Calculated properties

At the r2SCAN+rVV10 level, pseudomorphic Nb on bare cubic TaN(100) (2 monolayers) (remark: a soft, vacancy-free slab, unlike the real crystal; the slab's layers can slide, which moves energies by 0.2 eV) shows a WF of 4.22 eV, a nearest-neighbour distance between first-layer atoms and substrate N atoms of 2.24 Å, a q_Bader per atom (first layer) of 0.37 e, a magnitude of the Hirshfeld spin moment per top-layer atom of 0.01 μB and a d-band center of the top layer relative to the Fermi level of 0.67 eV.
At the rev-vdW-DF2 level, HCl adsorbed on CoSi2(110) exposing both Co and Si atoms shows a shortest adsorbate-to-substrate Cl–Co bond distance of 2.54 Å and a Cl-H bond length of the adsorbed species of 1.30 Å.
At the HSE06 on r2SCAN geometries level, an O atom (bonded to 1 In and 3 Zn at 1.93 to 2.36 Å) in amorphous InGaZnO4 (defect-free, quenched sample 8) (remark: such values missed their lab check; a learned potential made the glass) shows a nuclear quadrupole coupling constant C_Q of ¹⁷O of 1.97 MHz.
According to CCSD(T)//ωB97X-D3(BJ), the gas-phase dissociative electron attachment e⁻ + Si(OMe)2 → Si(OMe)⁻ + OCH3 (remark: not checked against measurements) has a thermodynamic threshold (T = 0 K) of 4.37 eV.